{"formula": "WCuS3Se", "sg": "No. 156", "case": "under 3 GPa", "xc": "DFT (PBE)", "density of states within about 0.2 eV of the Fermi level [states/eV per atom]": 0.615}
{"formula": "K2Na2OI2", "sg": "I4/mmm", "xc": "r2SCAN meta-GGA", "remark": "doubtful: it includes the strain energy of another functional's geometry", "formation energy [eV/atom]": -1.50}